Simulation summary

InGaZnO4 in the amorphous phase, Zn atom (with a share of the trapped electrons; neighbours O at 1.91 and 1.93 Å; nearest metal In at 2.62 Å; 4.95 Å from the defect) at interstitial H (charge -1; as a hydroxyl; nearest metals In at 2.6 Å, Zn at 2.6 Å, Ga at 2.7 Å, Ga at 2.8 Å and In at 3.0 Å)
functional: r2SCAN meta-GGA
remark: such values missed their lab check; a learned potential made the glass; metals trap two of the electrons, and in HSE06 such forms are almost never as stable as charge +1; includes a lasting rearrangement of the glass
nuclear quadrupole coupling constant C_Q of ⁶⁷Zn: 40.6 MHz
EFG tensor asymmetry: 0.14